Calculated properties

Compound & Symmetry & System & Method & Remark & Result \\
\hline
KLaHf$_2$O$_6$ & P4/mmm & - & MACE-MPA-0+D3(BJ) (machine-learned potential) & - & E$_f$ -3.54 eV per atom \\
InS & - & sheet, two layers, turned 180°, S over a hollow & PBEsol+D3 & - & ionization potential (IP) 6.21 eV \\
ordered Zn$_{0.5}$Cd$_{0.5}$Se$_{0.5}$Te$_{0.5}$ & P3m1 & 1/1 SL & r2SCAN & doubtful: it includes the strain energy of another functional's geometry & E$_f$ -0.66 eV per atom \\
ZrTaCP & P4/mmm & - & MACE-MPA-0 (machine-learned potential) & - & E$_f$ -0.55 eV per atom \\
InTe & - & 2D sheet & PBE+D3(BJ) & - & E$_{vac}$ − E$_{CBM}$ 3.80 eV \\
CsKSn2I6 & P4/mmm & 1 + 1 superlattice & revPBE+D3(BJ) & - & harmonic mean of the directional hole effective masses 0.054 m_0 \\
ordered Ba$_{0.5}$Sr$_{0.5}$TiO$_3$ & P4/mmm & 2/2 SL & SevenNet-l3i5 (machine-learned potential) & - & volume per atom 12.7 Å3/atom \\
AgCu$_3$Ni$_2$AlSn & Pmm2 & 2/2 SL & PBEsol & - & volume per atom 13.2 Å3/atom \\
WS$_2$ & - & 2D sheet & HSE06@PBE & doubtful: the step to a band edge, which was taken from another method's bands, may not hold here & ionization potential (IP) 5.95 eV \\
ZnSnO$_3$ & R3m & - & rigid-ion Morse (force field) & - & volume per atom 11.5 Å3/atom \\
Sb$_2$Se$_2$Te & - & 2D sheet & LDA & - & E$_f$ -0.13 eV per atom \\
ordered ZrTaSi$_{1.5}$Ge$_{0.5}$ & Pm & - & PET-MAD-S 1.6 (machine-learned potential) & - & incompressibility 142 GPa \\
PbSnSeTe & P4/mmm & - & LDA & - & E$_f$ -0.35 eV per atom \\
HfSTe & - & sheet, two layers, parallel, Te over Hf & PBE+D3(BJ) & doubtful & work function 4.84 eV \\
CoO2 & - & sheet & HSE03 & - & magnetic moment 0.33 μ_B/atom \\
Cd4TeSSe2 & P3m1 & 1 + 1 superlattice & PBEsol & - & volumetric mass density 5.534 g/cm3; ⟨d$_{NN}$⟩ 2.618 Å; lattice parameter a 4.332 Å; c 14.16 Å; average nearest-neighbor distance around S (CN = 4) 2.577 Å; average nearest-neighbor distance around Te (CN = 4) 2.767 Å \\
Ti$_4$Al$_2$CN & P-6m2 & 2/2 SL & PBE & - & volume per atom 13.6 Å3/atom \\
3R-MoSSe & - & - & PBE+D3(BJ) & - & E$_f$ -0.84 eV per atom \\
NbSSe & - & sheet, two layers, turned 180°, Se over S & LDA & - & calculated energy band gap 0.00 eV \\
CdPbHg2Se4 & P3m1 & 2 + 2 superlattice & PBEsol & - & E$_f$ -0.29 eV per atom \\
Ti$_4$CoNiCu$_2$ & P2$_1$/m & 2/2 SL & PET-OMat-S (machine-learned potential) & - & E$_f$ -0.20 eV per atom \\
MoSe$_2$ & - & 2D sheet, 2L, parallel orientation, Se eclipsing Se & HSE06 & - & ionization potential (IP) 5.71 eV \\
ordered In$_{0.5}$Al$_{0.5}$P$_{0.25}$As$_{0.75}$ & R3m & - & optB86b-vdW & - & calculated energy band gap 0.53 eV \\
cubic Laves phase ZrIr$_2$ & - & - & PBEsol & - & E$_f$ -0.69 eV per atom \\
CuAu-ordered GaAs$_{0.5}$P$_{0.5}$ & - & 1/1 SL & PBE & - & shear modulus (VRH average) 45.88 GPa; polycrystalline Young's modulus (Hill) 112.5 GPa; ν$_H$ 0.226; Vickers hardness H$_V$ from an empirical formula 6.929 GPa; longitudinal wave speed c$_L$ in a polycrystal 5.321 km s⁻¹; polycrystalline transverse sound velocity 3.165 km s⁻¹ \\
ordered CdS$_{0.5}$Te$_{0.25}$Se$_{0.25}$ & P-4m2 & 1/1 SL & PBEsol & - & average electron effective mass 0.06 m_0 \\
ordered W$_{0.5}$Mo$_{0.5}$SeS & P-6m2 & 2/2 SL & rVV10 & - & average electron effective mass 0.46 m_0 \\
BiSbTe$_3$ & - & 2D sheet & LDA & - & ionization potential (IP) 5.35 eV \\
SnSiCS & - & sheet & PBE+D3(BJ) & - & E$_f$ 0.30 eV per atom \\